Simulation summary

| Crystal | Symmetry | Case | Functional | Remark | Result | measured |
|---|---|---|---|---|---|---|
| InAl$_{4}$P$_{4}$As(11$\bar{2}$0) slab | R3m, rhombohedral | 7.9 Å thin film | r2SCAN meta-GGA | - | calculated lowest direct bandgap 1.859 eV | - |
| intermetallic TiCoNi$_{2}$Al$_{2}$ | Cmmm, orthorhombic | - | PET-OMat-S (machine-learned potential) | without LO-TO splitting | top zone-centre optical mode 330 cm^-1 | - |
| Mn$_{4}$Co$_{4}$SiGe$_{3}$ | Pm, monoclinic | - | DFT (PBEsol) | - | spin polarization around the Fermi energy -28.04 %; largest local magnetic moment (spin contribution) 2.979 μ_B; energy of mixing ΔE$_{mix}$ (reference states: MnCoSi and MnCoGe, both in space group Pnma) 2.046 meV/atom | - |
| intermetallic MnPd$_{10}$(001) slab | C2/m, monoclinic | 11.8 Å thin film | r2SCAN meta-GGA | - | vacuum work function 4.7 eV | - |
| pyrochlore lanthanum stannate | - | point defect $\mathrm{Hf_{La}}$, 1 of 8 replaced | HSE06 hybrid DFT | - | calculated largest eigenvalue gap in the neighborhood of the Fermi level 4.130 eV; calculated energy of the lowest unoccupied state relative to the highest occupied state 0.000 eV | undoped La2Sn2O7 (pyrochlore, Fd-3m): band gap 4.5 eV |
| intermetallic Be$_{12}$Au | I4/mmm, tetragonal | point defect $\mathrm{N_{i}}$ (q = 0), 52 atoms/cell | r2SCAN meta-GGA | - | maximum host-atom displacement 0.478 Å | - |
| radium magnesium sulfide RaMg$_{2}$S$_{3}$ | Immm, orthorhombic | - | r2SCAN meta-GGA | - | a 4.206 Å; b lattice parameter 5.250 Å; unit cell dimension c 13.00 Å | - |
| ordered In$_{0.4}$Al$_{0.6}$As(010) slab | Cm, monoclinic | 4.1 Å thin film | DFT (PBEsol) | - | calculated lowest direct bandgap 1.844 eV | - |
| stannite Cu$_{2}$ZnSiTe$_{4}$ | I$\bar{4}$2m, tetragonal | point defect $\mathrm{Ge_{Cu}}$, 1 of 10 replaced | HSE06 hybrid DFT | - | calculated largest eigenvalue gap in the neighborhood of the Fermi level 0.814 eV; calculated energy of the lowest unoccupied state relative to the highest occupied state 0.000 eV | undoped Cu2ZnSiTe4 (tetragonal, I-42m): band gap 1.47 eV |
| beta-UNiO$_{4}$ | - | - | HSE06 hybrid DFT | - | calculated largest eigenvalue gap in the neighborhood of the Fermi level 2.908 eV; calculated energy of the lowest unoccupied state relative to the highest occupied state 2.908 eV; largest local magnetic moment (spin contribution) 1.707 μ_B | - |
| palladium copper selenide PdCu$_{2}$Se$_{4}$ | Imma, orthorhombic | point defect $\mathrm{Se_{Pd}}$ (q = 0), 28 atoms/cell | r2SCAN+D3(BJ)-ATM | - | electronic density of states near the Fermi level (within about 0.4 eV) 0.594 states/eV per atom | - |
| ordered Zn$_{0.5}$Cd$_{0.5}$O$_{2}$ | P2$_{1}$/c, monoclinic | - | WC | - | formation energy from the elements -0.8 eV/atom | - |
| ferrous fluoride (FeF$_{2}$) | C2/m, monoclinic | (110) slab, 3.7 Å thin film | WC | not the ground state | magnetic moment per atom 1.3 μB per atom | - |
| intermetallic Au$_{14}$ZnIn | P4/mmm, tetragonal | point defect $\mathrm{H_{i}}$ (q = 0), 32 atoms/cell | DFT (PBEsol) | - | electronic density of states near the Fermi level (within about 0.4 eV) 0.300 states/eV per atom | - |
| intermetallic YTi$_{2}$Co$_{3}$ | P4/mmm, tetragonal | point defect $\mathrm{Hf_{Ti}}$, 1 of 8 replaced | SOGGA | doubtful: it includes the strain energy of another functional's geometry | energy of substitution 0.9 eV | - |
| intermetallic TiNb$_{2}$Ru$_{3}$(11$\bar{2}$0) slab | P$\bar{3}$m1, trigonal | 6.6 Å thin film | DFT (PBEsol) | - | surface energy γ 2.3 J m-2 | - |
| Rh3Sn4 | C2/m | (100) surface, 18.8 Å film | r2SCAN meta-GGA | - | electronic density of states near the Fermi level (within about 0.2 eV) 0.441 states/eV per atom | - |
| zirconium tin sulfide ZrSnS$_{4}$ | P2$_{1}$, monoclinic | vanadium atom occupying a zirconium lattice site, 1 of 4 replaced | DFT-LDA | - | calculated energy of the lowest unoccupied state relative to the highest occupied state 0.021 eV | - |
| In3PAs2 | P21 | Sn substituting for In (site 2 of 3), 1 in 12 | HSE06 hybrid DFT | doubtful: it includes the strain energy of another functional's geometry | energy of substitution 1.3 eV | - |
| FrCrSe2 | R3m | - | rMGGAC | - | largest local magnetic moment (spin contribution) 3.231 μ_B | - |
| B$_{4}$PAsSb$_{2}$ | R3m, rhombohedral | point defect $\mathrm{V_{Sb}}$ (q = 0) (site 2 of 2), 32 atoms/cell | r2SCAN meta-GGA | - | total spin magnetic moment of the cell 1 μ_B | - |
| intermetallic HfZrW$_{2}$Ag$_{2}$ | Imma, orthorhombic | - | DFT (PBEsol) | - | formation energy from the elements 0.0 eV/atom | - |
| intermetallic Ca$_{2}$Ag | I4/mmm, tetragonal | point defect $\mathrm{Mg_{Ag}}$, 1 of 9 replaced | r2SCAN+SOC | - | energy of substitution 0.6 eV | - |
| TiMoCN | P$\bar{3}$m1, trigonal | point defect $\mathrm{Nb_{Ti}}$ (next to 6 N), 1 of 8 replaced | HSE06 hybrid DFT | - | energy of substitution 1.1 eV | - |